DFT results

According to rev-vdW-DF2, the reaction MoH2Cp2* + H* → MoHCp2* + H2* on Mo(110) (remark: this method puts whole depositions too far uphill; an adsorbate's ring lies on the surface, and has nearly left its metal) has a reaction energy E_rxn, non-interacting separate adsorbates of 0.81 eV.
According to HSE06 on r2SCAN geometries, an O atom (neighbours Ga at 1.86 Å (which has 3 O), Zn at 2.04 Å (4 O), In at 2.21 Å (5 O), In at 2.29 Å (6 O); 3.42 Å from the defect) at an O vacancy holding one H (charge 0; as H on metal; the missing O was bonded to 1 In, 1 Ga and 2 Zn; nearest metals Zn at 1.8 Å, Ga at 1.9 Å, Zn at 2.1 Å, In at 2.6 Å and Zn at 3.3 Å) in amorphous In-Ga-Zn oxide (In:Ga:Zn = 4:2:3) (remark: a learned potential made the glass; it may ionize in a larger cell; this form is never the stable one in HSE06) has a Ns↑ − Ns↓ in the atom's PAW sphere of 0.011 electrons and an α minus β p-electron population in the atom's PAW sphere of 0.038 electrons.
According to r2SCAN, HfO₂:Gd (Pca2₁, 6.25% cation-site substitution, 1.56% of O sites vacant for charge balance) (biaxially strained (-1%) (001) film, single Hf₃₀Gd₂O₆₃ SQS, coherent polarization reversal through the tetragonal structure) (remark: not checked against measurements; the tetragonal structure is distorted) has a polarization switching barrier of 75.0 meV per formula unit, a ΔE between final and initial polarization states, E_final − E_initial, with dopants kept on their original sites of 24.8 meV per formula unit and a spontaneous polarisation along c, taken as half the switched charge of 50.2 μC/cm2.
According to rev-vdW-DF2//r2SCAN+rVV10, MoCl5 adsorbed on bare β-Ga2O3(010) (coverage 0.73 per nm², reacted: split into MoCl3 (on O) and 2 × Cl (on Ga), 2 Mo-Cl bonds opened) (remark: not checked against measurements; the surface is metastable, as it has a lower form; other products may be lower) has a reactive adsorption energy from the gas (negative if exothermic) of -4.57 eV.
According to transition-state theory on HSE06-D3(BJ)//r2SCAN+rVV10, the ligand transfer F* + Zn(C2H5)2 → C2H5* + ZnF(C2H5), which hands C2H5 to a top Zr atom (originally bonded to 6 F) on (-111) surface of β-ZrF₄ (1.80 nm^2 surface supercell) (remark: r2SCAN+rVV10 missed its lab check on barriers; a lower path may exist; the products lie above the transition state) has a log10 of the rate constant (s⁻¹) from the adsorbed state at 150 °C of 6.0, a log10 of the rate constant (s⁻¹) from the adsorbed state at 250 °C of 7.0 and a log10 of the rate constant (s⁻¹) from the adsorbed state at 350 °C of 7.6.
According to r2SCAN+rVV10, SiMe3Cl adsorbed on GaAs(100)-(2×2), ending in As dimers with one H each (non-dissociative adsorption, θ = 0.78 nm⁻²) has a shortest non-bonded adsorbate Cl to surface As distance of 3.57 Å and a largest change in Si-Cl bond length on adsorption of 0.019 Å.
At the PBEsol level, HfO₂:Lu (Pca2₁, 6.25% cation-site substitution, 1.56% of O sites vacant for charge balance) (biaxially strained (+2%) (111) film, single Hf₃₀Lu₂O₆₃ SQS, coherent polarization reversal through the tetragonal structure) (remark: not checked against measurements) shows a polarization switching barrier of 47.9 meV per formula unit, a ΔE between final and initial polarization states, E_final − E_initial, with dopants kept on their original sites of 8.8 meV per formula unit and a spontaneous polarisation along c, taken as half the switched charge of 45.0 μC/cm2.
According to LAK on r2SCAN geometries, an In atom (bonded to 5 O and 1 H; to 5 O without the defect; 1.97 Å from the defect) at interstitial H (charge -1; as H on metal; nearest metals Zn at 1.7 Å, In at 2.0 Å, In at 2.8 Å, Zn at 3.1 Å and Ga at 3.4 Å) in amorphous indium gallium zinc oxide with an atomic ratio of In:Ga:Zn = 1:1:2 (remark: such values missed their lab check, which had only other elements; a learned potential made the glass; usually not the lowest form at this charge) has a QCC C_Q for In-115 of 190 MHz.
According to PBEsol, Ruddlesden-Popper Sr4Hf3O10 ((001) film at 0% biaxial strain, space group P21/c, the ideal Ruddlesden-Popper cell's axes a ≤ b, single domain at 0 K and fixed strain) (remark: not checked against measurements; the Ruddlesden-Popper cell can't hold tilts that may lower it) has a lowest eigenvalue of ε(0) of 20.2, an intermediate principal component of the diagonalized static dielectric tensor of 25.8 and a largest principal static dielectric constant of 33.0.
According to rev-vdW-DF2//r2SCAN+rVV10, the reaction O-H* + ZnEt2 → O-ZnEt* + C2H6 (first ligand exchange) on 4H-SiC(0001) with one OH group on each top-layer Si (slab area 0.98 nm² per cell) (remark: not checked against measurements; on the hexagonally stacked one of this polytype's two terraces) has a binding energy of the reactant to the surface (negative if bound) of -0.42 eV, an E_rxn (non-interacting reactants to non-interacting products) of -1.56 eV, a reaction energy ΔEr before product desorption, referenced to the separated reactants of -1.79 eV and a desorption energy of the gas-phase product of 0.23 eV.
According to rev-vdW-DF2, the band of the N-H stretch of weakly hydrogen-bonded NH bonded to two Si (2 modes per cell) at the reacting site before the step Ru(dmbd)(CO)3 → Ru(dmbd)(CO)2* + CO (dmbd = 2,3-dimethylbutadiene) on NH₂/NH-terminated β-Si₃N₄(0001) (6.0 NH₂ nm⁻², 6.0 NH nm⁻²) (supercell cross-section 1.5 nm²) has a bond length averaged over the stretching bonds of 1.032 Å.
According to optB86b-vdW on r2SCAN geometries, Mn migration by the interstitial mechanism in RuSi (space group Pm-3m) (remark: not checked against measurements) has a migration barrier in all three dimensions of 0.17 eV, a formation energy of the highest transition state for Mn migration, referenced to bulk Mn of 5.88 eV, a relative energy of the true interstitial configuration, referenced to the most stable configuration with the atom on a host site of 0.00 eV and an interstitial migration energy Em along a path that never takes a substitutional site of 0.17 eV.
According to r2SCAN with HSE06 band edges, a substitutional Au impurity at the B site (Au_B) in zinc-blende BAs has a highest stable charge state of 1 e.
According to HISS, the N-Ti pair (Nᵢ–Ti_Hf) in monoclinic HfO₂ (spin magnetic moments of 0 and 1 μB in charge states +1 and 0, respectively, metastable in charge state 0) (remark: one charge is never the lowest (negative U); the host also self-traps holes; such barriers missed their lab check, and real ones can be far lower) has a classical hole capture barrier at charge 0 from the configuration coordinate diagram of 2.01 eV and a Marcus hole-capture barrier, q = 0 of 1.77 eV.
At the RPBE + transition-state theory with a kT/h prefactor level, a C₃≡Si• centre near the nitrided SiO₂/4H-SiC interfaces on the polar faces (0.7 Å into the 4H-SiC from interface 1, the Si face, (0001), of 4H-SiC against nitrided SiO2, total charge 0, reaction: Si-H → H in one of that atom's back bonds) (remark: one path at one site in one model; the same calculation in HSE06 missed its lab check) shows a log10 of the ZPE-corrected forward rate constant in s⁻¹ at 125 °C of -26.9 and a log10 of the ZPE-corrected forward rate constant in s⁻¹ at 400 °C of -10.4.
At the HSE06 on r2SCAN+rVV10 geometries level, Hf₀.₅Zr₀.₅O₂:Sr (Pca2₁, 3.12% cation-site substitution, 1.56% of O sites vacant for charge balance) (Zr₁₆Hf₁₅SrO₆₃ SQS (one configuration), (111) film strained biaxially by 0%, collective polarization reversal with role reversal of polar and spacer layers) (remark: not checked against measurements) shows a polarization switching barrier of 55.0 meV per formula unit.
According to r2SCAN, Sn diffusion along the coincidence interface of Cu(111) with β-Si3N4(0001) (matched at 9:1 surface cells, rotated by 0°, Si3N4 strained by -0.3% and -0.3%) (remark: this method missed its lab check; an idealized interface; may depend on the cell's width) has a Sn interstitial(cy) migration barrier along [-101] of 2.23 eV and a Sn interstitial(cy) migration barrier along [1-21] of 2.23 eV.
At the r2SCAN level, an O atom (bonded to 3 In and 1 Zn; 3.19 Å from the defect) at an O vacancy (charge 0; the missing O was bonded to 3 In and 1 Zn; nearest metals In at 2.0 Å, In at 2.1 Å, In at 2.5 Å, Zn at 2.8 Å and In at 3.0 Å) in amorphous In-Zn oxide (In:Zn = 2:1) (remark: not checked against measurements; a learned potential made the glass; it may ionize in a larger cell; with the core hole its sign may differ) shows an initial-state O 1s core-level shift (CLS) from the mean O binding energy in the defect-free film of 0.39 eV and an O 1s BE shift (initial state only, same atom, defective minus pristine) of 0.08 eV.
At the HSE06 level, a substitutional W impurity at the Bi site (W_Bi) in monoclinic BiSbTe₃ (space group P2/m, No. 10) (ordered compound, μi set to the pure elements) (remark: an unsure finite-size correction; a hybrid suits this metal reservoir poorly; not checked against measurements) shows a ΔHf (EF = E_VBM + Eg/2) of 1.61 eV, a most stable charge state with the Fermi level at midgap of 0.00 e, a formation energy at the VBM for charge state +2 of 1.54 eV, a formation energy at the VBM for charge state +1 of 1.57 eV and a formation energy at the VBM for charge state 0 of 1.61 eV.
At the r2SCAN on HSE06 geometries level, the C-B pair (C_N–B_Al) in AlN (charge 0, spin 1/2, about C1 symmetry, nucleus: C with 1 B at 1.65 Å and 3 Al at 2.00 to 2.10 Å, part of the defect and with the most spin) shows an atomic spin population (Voronoi partitioning) of 0.612 electrons.
According to TASK on r2SCAN+rVV10 geometries, a ferroelectric Pca2_1 Hf₀.₅Zr₀.₅O₂(001) film sandwiched between Mo(110) electrodes under short-circuit conditions (8 cation planes thick, ordered alloy, bcc Mo strained to fit the film, abrupt single-domain model, polarization counted from cubic fluorite, with Sr in place of all the outermost cations and 1 O removed for each outermost cation at its top interface, polarized toward the top interface) (remark: not checked against measurements; the film became distorted at an interface) has an n-type Schottky barrier shift at the top interface with respect to the stoichiometric case of 1.05 eV.
According to ωB97X-V, the reactant complex of the gas-phase ligand exchange MoO2(acac)2 + AlCl3 → MoO2(acac)Cl + Al(acac)Cl2 (singlet; acac: acetylacetonate) has a distance between the Al and O atoms that become bonded in the reaction of 3.37 Å and a Mayer bond order (MBO) of the Al–O bond created during the reaction of 0.00.
According to PBEsol on rescaled r2SCAN geometries, O in an interstitial position (Oᵢ) in trigonal V₂N (space group P-31m, No. 162) (p(O₂) = 1 bar, compound formation neglected) (remark: not checked against measurements; beyond the dilute limit, so only a formal value) has a log10 of the equilibrium concentration of dissolved O in atoms per host atom at 100 °C of 26.7, a log10 of the equilibrium concentration of dissolved O in atoms per host atom at 400 °C of 12.6 and a log10 of the equilibrium concentration of dissolved O in atoms per host atom at 800 °C of 6.2.
At the PBEsol level, wz-ZnO with In and compensating vacancies on 12.5% and 6.25% of the cation lattice sites, respectively (0 GPa, one Zn₃₉In₆O₄₈ quasirandom supercell, spatially uniform +P to −P switching through P6_3/mmc) (remark: the same calculation in r2SCAN+rVV10 missed its lab check; real films switch at far lower fields) shows a theoretical intrinsic coercivity from the steepest slope of the polarization-reversal path, forward of 11.9 MV/cm and a homogeneous-switching coercive field from the path's steepest slope, backward of 8.1 MV/cm.